{"compound": "VNb2B3", "space_group": "I4/mmm", "method": "PET-OMat-S (machine-learned potential)", "remark": "doubtful: the cell and its end members may not have kept one structure", "energy of mixing from VB and NbB in the Fm-3m structure [meV/atom]": 60.07}